First-principles data

## Ti2NbRh3 (space group P4/mmm)
DFT (r2SCAN) results
nearest neighbours (Ti–Rh): 2.60 Å
nearest neighbours (Nb–Rh): 2.86 Å

## HfTiNb3 (space group Cmcm)
DFT (r2SCAN) results
nearest neighbours (Ti–Nb): 2.81 Å
nearest neighbours (Nb–Nb): 2.82 Å
nearest neighbours (Hf–Nb): 2.89 Å

## EuZnGe (space group P63/mmc)
DFT (r2SCAN) results
nearest neighbours (Zn–Ge): 2.47 Å
nearest neighbours (Eu–Zn): 3.27 Å

## BaTa8O14 (space group Pbam)
DFT (r2SCAN) results
nearest neighbours (Ta–O): 1.95 Å
nearest neighbours (Ba–O): 2.79 Å

## EuSn3I8 (space group R-3m)
r²SCAN+rVV10 results
nearest neighbours (Sn–I): 3.19 Å
nearest neighbours (Eu–I): 3.22 Å

## Cr2Pd6Pt (space group Fmmm)
DFT (r2SCAN) results
nearest neighbours (Cr–Pd): 2.69 Å
nearest neighbours (Pd–Pt): 2.72 Å

## NiPt4Al (space group Cmmm)
DFT (r2SCAN) results
nearest neighbours (Ni–Pt): 2.60 Å
nearest neighbours (Pt–Al): 2.61 Å

## BaNi4Ga2 (space group P42/mnm)
DFT (r2SCAN) results
nearest neighbours (Ni–Ni): 2.44 Å
nearest neighbours (Ni–Ga): 2.47 Å
nearest neighbours (Ba–Ga): 2.96 Å

## Nb4SnC2Sb (space group P-6m2)
DFT (r2SCAN) results
nearest neighbours (Nb–C): 2.21 Å
nearest neighbours (Nb–Sb): 2.91 Å
nearest neighbours (Nb–Sn): 2.98 Å

## La3Ni3Bi4 (space group I-43d)
DFT (r2SCAN) results
nearest neighbours (Ni–Bi): 2.75 Å
nearest neighbours (La–Ni): 3.05 Å

## FrGaO2 (space group Ima2)
DFT (r2SCAN) results
nearest neighbours (Ga–O): 1.84 Å
nearest neighbours (Fr–O): 3.13 Å

## Mn2RhCu (space group Pmm2)
DFT (r2SCAN) results
nearest neighbours (Mn–Rh): 2.58 Å
nearest neighbours (Mn–Cu): 2.59 Å

## HfNbCAs (space group P-6m2)
DFT (r2SCAN) results
nearest neighbours (Nb–C): 2.28 Å
nearest neighbours (Hf–C): 2.29 Å
nearest neighbours (Nb–As): 2.66 Å
nearest neighbours (Hf–As): 2.71 Å

## La2PdPt (space group P21/m)
DFT (r2SCAN) results
nearest neighbours (Pd–Pt): 3.04 Å
nearest neighbours (La–Pt): 3.06 Å

## Na3AsS4 (space group P-421c)
DFT (r2SCAN) results
nearest neighbours (As–S): 2.18 Å
nearest neighbours (Na–S): 2.84 Å

## Sr3Ag3In (space group C2/m)
DFT (r2SCAN) results
nearest neighbours (Ag–In): 2.79 Å
nearest neighbours (Ag–Ag): 2.84 Å
nearest neighbours (Sr–Ag): 3.32 Å

## Li4CrO5 (space group C2/c)
DFT (r2SCAN) results
nearest neighbours (Cr–O): 1.71 Å
nearest neighbours (Li–O): 1.92 Å

## CoMn2SiO4 (space group Cm)
r²SCAN+U results
nearest neighbours (Si–O): 1.63 Å
nearest neighbours (Mn–O): 2.10 Å
nearest neighbours (Co–O): 2.14 Å

## Fr2CuAmBr6 (space group Fm-3m)
r²SCAN+rVV10 results
nearest neighbours (Cu–Br): 2.64 Å
nearest neighbours (Am–Br): 2.87 Å
nearest neighbours (Fr–Br): 3.90 Å

## MoCo2Ir (space group Amm2)
DFT (r2SCAN) results
nearest neighbours (Mo–Co): 2.57 Å
nearest neighbours (Ir–Ir): 2.58 Å
nearest neighbours (Co–Ir): 2.59 Å

## K3Mg2CoF9 (space group P-3m1)
r²SCAN+U results
nearest neighbours (Mg–F): 1.99 Å
nearest neighbours (Co–F): 2.04 Å
nearest neighbours (K–F): 2.82 Å

## TlCuSbBr6 (space group C2)
r²SCAN+U+rVV10 results
nearest neighbours (Cu–Br): 2.44 Å
nearest neighbours (Sb–Br): 2.68 Å
nearest neighbours (Tl–Br): 3.18 Å

## SrMgV(PO4)2 (space group P-1)
r²SCAN+U results
nearest neighbours (P–O): 1.51 Å
nearest neighbours (Mg–O): 2.00 Å
nearest neighbours (V–O): 2.08 Å
nearest neighbours (Sr–O): 2.52 Å

## Ba3Ru4Ga4 (space group I-43m)
DFT (r2SCAN) results
nearest neighbours (Ru–Ga): 2.56 Å
nearest neighbours (Ba–Ga): 3.25 Å